When mullite-type Mn2BiO5 is calculated with r2SCAN (remark: in its own antiferromagnetic order), the magnetization M is 0.0 μB per atom.
We ran r²SCAN+rVV10 on CoP2 (cobalt diphosphide) in P21/c, no. 14 and found that its average volume per atom is 13 Å3/atom.